First-principles data

With scalar-relativistic r²SCAN, we obtain for an isolated system of one neutral boron atom and one neutral germanium atom (lowest-energy state found, separate α and β spatial orbitals) a twice the total spin projection (2S_z) at 0.8 Å of 1, a twice the total spin projection (2S_z) at 0.9 Å of 1, a twice the total spin projection (2S_z) at 1 Å of 1, a twice the total spin projection (2S_z) at 1.1 Å of 1, a twice the total spin projection (2S_z) at 1.2 Å of 1 and a twice the total spin projection (2S_z) at 1.3 Å of 1.

With scalar-relativistic MP2, we obtain for an isolated system of one neutral manganese atom and one neutral tellurium atom (lowest-energy state found, separate α and β spatial orbitals) (remark: unlike r2SCAN's) a twice the total spin projection (2S_z) at 0.35 Å of 3, a twice the total spin projection (2S_z) at 1 Å of 1, a twice the total spin projection (2S_z) at 1.1 Å of 1, a twice the total spin projection (2S_z) at 1.3 Å of 1 and a twice the total spin projection (2S_z) at 1.5 Å of 1.

Calculations on an isolated pair of neutral Cu and Os atoms (lowest electronic state found, spin-unrestricted) with scalar-relativistic CCSD(T) (remark: unlike r2SCAN's) yield a twice the total spin projection (2S_z) at 1.5 Å of 1.

With scalar-relativistic r²SCAN, we obtain for an isolated system of one neutral lithium atom and one neutral aluminum atom (lowest-energy state found, separate α and β spatial orbitals) a twice the total spin projection (2S_z) at 0.6 Å of 2, a twice the total spin projection (2S_z) at 0.7 Å of 2, a twice the total spin projection (2S_z) at 0.8 Å of 2, a twice the total spin projection (2S_z) at 0.9 Å of 2, a twice the total spin projection (2S_z) at 1 Å of 2 and a twice the total spin projection (2S_z) at 1.1 Å of 2.

Calculations on an isolated system of one neutral zirconium atom and one neutral niobium atom (lowest-energy state found, separate α and β spatial orbitals) with scalar-relativistic MP2 (remark: less sure, as one determinant describes the pair poorly; unlike r2SCAN's) yield a twice the total spin projection (2S_z) at 2 Å of 1.

With scalar-relativistic ωB97M-V, we obtain for an isolated system of one neutral aluminum atom and one neutral niobium atom (lowest-energy state found, separate α and β spatial orbitals) (remark: unlike r2SCAN's) a twice the total spin projection (2S_z) at 2 Å of 4.

With scalar-relativistic Hartree-Fock, we obtain for an isolated system of one neutral ruthenium atom and one neutral lead atom (lowest-energy state found, separate α and β spatial orbitals) (remark: unlike r2SCAN's) a twice the total spin projection (2S_z) at 1.8 Å of 0.00, a twice the total spin projection (2S_z) at 2 Å of 0.00 and a twice the total spin projection (2S_z) at 2.2 Å of 0.00.

With scalar-relativistic LDA, we obtain for an isolated system of one neutral germanium atom and one neutral tin atom (lowest-energy state found, separate α and β spatial orbitals) (remark: unlike r2SCAN's) a twice the total spin projection (2S_z) at 0.4 Å of 2 and a twice the total spin projection (2S_z) at 2 Å of 0.00.

With scalar-relativistic PBE0, we obtain for an isolated pair of neutral Fe and Pb atoms (lowest electronic state found, spin-unrestricted) (remark: unlike r2SCAN's) a twice the total spin projection (2S_z) at 0.4 Å of 0.00 and a twice the total spin projection (2S_z) at 1.2 Å of 4.

Calculations on an isolated system of one neutral helium atom and one neutral strontium atom (lowest-energy state found, separate α and β spatial orbitals) with scalar-relativistic MP2 (remark: unlike r2SCAN's) yield a twice the total spin projection (2S_z) at 0.07 Å of 2, a twice the total spin projection (2S_z) at 0.1 Å of 0.00, a twice the total spin projection (2S_z) at 0.125 Å of 0.00, a twice the total spin projection (2S_z) at 0.15 Å of 0.00, a twice the total spin projection (2S_z) at 0.4 Å of 0.00 and a twice the total spin projection (2S_z) at 0.45 Å of 0.00.

Calculations on an isolated system of one neutral carbon atom and one neutral germanium atom (lowest-energy state found, separate α and β spatial orbitals) with scalar-relativistic r²SCAN yield a twice the total spin projection (2S_z) at 0.125 Å of 0.00, a twice the total spin projection (2S_z) at 0.15 Å of 0.00, a twice the total spin projection (2S_z) at 0.2 Å of 0.00, a twice the total spin projection (2S_z) at 0.25 Å of 0.00, a twice the total spin projection (2S_z) at 0.3 Å of 0.00 and a twice the total spin projection (2S_z) at 0.35 Å of 0.00.

Calculations on an isolated system of one neutral boron atom and one neutral zinc atom (lowest-energy state found, separate α and β spatial orbitals) with scalar-relativistic r²SCAN yield a twice the total spin projection (2S_z) at 0.1 Å of 1, a twice the total spin projection (2S_z) at 0.125 Å of 1, a twice the total spin projection (2S_z) at 0.15 Å of 1, a twice the total spin projection (2S_z) at 0.2 Å of 1, a twice the total spin projection (2S_z) at 0.25 Å of 1 and a twice the total spin projection (2S_z) at 0.3 Å of 1.

With scalar-relativistic r²SCAN, we obtain for an isolated pair of neutral Se and Bi atoms (lowest electronic state found, spin-unrestricted) a twice the total spin projection (2S_z) at 0.8 Å of 1, a twice the total spin projection (2S_z) at 0.9 Å of 1, a twice the total spin projection (2S_z) at 1 Å of 1, a twice the total spin projection (2S_z) at 1.1 Å of 1, a twice the total spin projection (2S_z) at 1.2 Å of 1 and a twice the total spin projection (2S_z) at 1.3 Å of 1.

With scalar-relativistic CCSD(T), we obtain for an isolated system of one neutral strontium atom and one neutral mercury atom (lowest-energy state found, separate α and β spatial orbitals) (remark: unlike r2SCAN's) a twice the total spin projection (2S_z) at 0.6 Å of 2 and a twice the total spin projection (2S_z) at 2.4 Å of 0.00.

Calculations on an isolated system of one neutral fluorine atom and one neutral vanadium atom (lowest-energy state found, separate α and β spatial orbitals) with scalar-relativistic Hartree-Fock (remark: unlike r2SCAN's) yield a twice the total spin projection (2S_z) at 0.2 Å of 2, a twice the total spin projection (2S_z) at 0.5 Å of 2, a twice the total spin projection (2S_z) at 0.7 Å of 4, a twice the total spin projection (2S_z) at 0.8 Å of 4, a twice the total spin projection (2S_z) at 0.9 Å of 4 and a twice the total spin projection (2S_z) at 1 Å of 4.

With scalar-relativistic r²SCAN, we obtain for an isolated system of one neutral calcium atom and one neutral vanadium atom (lowest-energy state found, separate α and β spatial orbitals) a twice the total spin projection (2S_z) at 1.1 Å of 3, a twice the total spin projection (2S_z) at 1.2 Å of 3, a twice the total spin projection (2S_z) at 1.3 Å of 3, a twice the total spin projection (2S_z) at 1.4 Å of 3, a twice the total spin projection (2S_z) at 1.5 Å of 5 and a twice the total spin projection (2S_z) at 1.6 Å of 5.

Calculations on a neutral Be atom interacting with a second neutral Be atom in vacuum (lowest-energy state found, separate α and β spatial orbitals) with scalar-relativistic Hartree-Fock (remark: unlike r2SCAN's) yield a twice the total spin projection (2S_z) at 1.8 Å of 0.00.

Calculations on an isolated system of one neutral boron atom and one neutral aluminum atom (lowest-energy state found, separate α and β spatial orbitals) with scalar-relativistic r²SCAN yield a twice the total spin projection (2S_z) at 0.07 Å of 0.00, a twice the total spin projection (2S_z) at 0.1 Å of 0.00, a twice the total spin projection (2S_z) at 0.125 Å of 0.00, a twice the total spin projection (2S_z) at 0.15 Å of 0.00, a twice the total spin projection (2S_z) at 0.2 Å of 0.00 and a twice the total spin projection (2S_z) at 0.25 Å of 2.

Calculations on an isolated system of one neutral zirconium atom and one neutral indium atom (lowest-energy state found, separate α and β spatial orbitals) with scalar-relativistic LDA (remark: unlike r2SCAN's) yield a twice the total spin projection (2S_z) at 1.2 Å of 3, a twice the total spin projection (2S_z) at 1.3 Å of 3, a twice the total spin projection (2S_z) at 1.4 Å of 3, a twice the total spin projection (2S_z) at 1.5 Å of 1, a twice the total spin projection (2S_z) at 1.6 Å of 1 and a twice the total spin projection (2S_z) at 2 Å of 1.

With scalar-relativistic PBE0, we obtain for an isolated system of one neutral sodium atom and one neutral manganese atom (lowest-energy state found, separate α and β spatial orbitals) (remark: unlike r2SCAN's) a twice the total spin projection (2S_z) at 2.4 Å of 6.

Calculations on an isolated pair of neutral F and Mo atoms (lowest electronic state found, spin-unrestricted) with scalar-relativistic Hartree-Fock (remark: unlike r2SCAN's) yield a twice the total spin projection (2S_z) at 1.3 Å of 5.

With scalar-relativistic ωB97M-V, we obtain for an isolated pair of neutral Ru and In atoms (lowest electronic state found, spin-unrestricted) (remark: unlike r2SCAN's) a twice the total spin projection (2S_z) at 0.45 Å of 3, a twice the total spin projection (2S_z) at 1.8 Å of 1 and a twice the total spin projection (2S_z) at 2 Å of 1.

With scalar-relativistic r²SCAN, we obtain for an isolated system of one neutral scandium atom and one neutral nickel atom (lowest-energy state found, separate α and β spatial orbitals) a twice the total spin projection (2S_z) at 1.1 Å of 1, a twice the total spin projection (2S_z) at 1.2 Å of 1, a twice the total spin projection (2S_z) at 1.3 Å of 1, a twice the total spin projection (2S_z) at 1.4 Å of 1, a twice the total spin projection (2S_z) at 1.5 Å of 1 and a twice the total spin projection (2S_z) at 1.6 Å of 1.

With scalar-relativistic r²SCAN, we obtain for an isolated system of one neutral zirconium atom and one neutral lead atom (lowest-energy state found, separate α and β spatial orbitals) a twice the total spin projection (2S_z) at 0.9 Å of 2, a twice the total spin projection (2S_z) at 1 Å of 2, a twice the total spin projection (2S_z) at 1.1 Å of 2, a twice the total spin projection (2S_z) at 1.2 Å of 2, a twice the total spin projection (2S_z) at 1.3 Å of 2 and a twice the total spin projection (2S_z) at 1.4 Å of 2.